Within GGA-PBE, Al3Ni (Pm-3m) is found to have an atomic volume of 14.2 Å3/atom.

Ag3Al4 (C2/m) was studied in MACE-MPA-0 (machine-learned potential), where its atomic volume equals 16.7 Å3/atom.

CuAu-ordered In₀.₅Ga₀.₅Sb (P4̄m2, no. 115) was studied in PET-OMat-S+D3(BJ) (machine-learned potential), where its atomic volume equals 31.8 Å3/atom.

cubic HgPb₃S₄ (Pm3̄m, no. 221) was studied in PET-OMat-S (machine-learned potential), where its atomic volume equals 25.9 Å3/atom.